Calculated properties

β-WB in Cmcm, dilute Al solute
functional: DFT-r2SCAN
remark: it replaces W
ΔH_sol at saturation: 0.59 eV
solute misfit volume: -1.5 Å³ per solute atom

G-phase Ni16Ti6Si7, dilute As solute
functional: DFT-r2SCAN
remark: it replaces Si
ΔH_sol at saturation: 0.24 eV
solute misfit volume: 2.6 Å³ per solute atom